{"compound": "BeSe(110)/BaCu2S2(001)", "method": "r2SCAN+rVV10 with HSE06 band edges", "valence band lineup (film measured from the substrate) [eV]": -0.82, "conduction band lineup (film measured from the substrate) [eV]": 0.48}
{"compound": "monolayer TiNBr stacked on monolayer Mo0.25W0.75Te2", "method": "HSE06 with r2SCAN's spin-orbit shift", "remark": "unreliable, as it has next to no gap", "calculated band gap Eg of the bottom layer [eV]": 1.223, "calculated band gap Eg of the top layer [eV]": 1.597}
{"compound": "MoGe2(100) on Os(10-10)", "method": "r2SCAN+rVV10", "work of interfacial separation [J m⁻²]": 4.24, "shortest nearest-neighbor distance across the interface [Å]": 2.40, "work function difference (film minus the substrate) [eV]": -0.30}
{"compound": "In(101)/Si-terminated V3Si(111) (A15 structure) interface", "method": "r2SCAN+rVV10", "work of separation (WoS) [J m⁻²]": 2.23, "Wad (capped at 2γ_metal) [J m⁻²]": 1.03, "contact angle θ [°]": 0, "interface spacing [Å]": 1.80}
{"compound": "TiSi deposited on Cd2SeTe(001)", "method": "r²SCAN", "interface energy E_int [J m⁻²]": 0.31}
{"compound": "Cr5B3(001)/SnO(001)", "method": "r2SCAN+rVV10 with HSE06 band edges", "remark": "this method failed a lab check: a barrier's change between two metals on one substrate", "Ec − EF at the interface [eV]": 0.27, "EF − Ev at the interface [eV]": -0.03}
{"compound": "BeSe(100) on RuIn3(100)", "method": "r2SCAN+rVV10", "work of interfacial separation [J m⁻²]": 1.23, "shortest nearest-neighbor distance across the interface [Å]": 2.17, "interface dipole (ID) [eV]": 0.25}
{"compound": "Pt substituting for Co at the sevenfold-coordinated CoSi2(001)/Si(001) interface", "system": "2D concentration of 1.69×10¹⁴ atoms per cm²", "method": "HSE06", "remark": "an idealized interface; the same calculation in r2SCAN failed its lab check", "ΔΦBn (doped − undoped) [eV]": -0.06}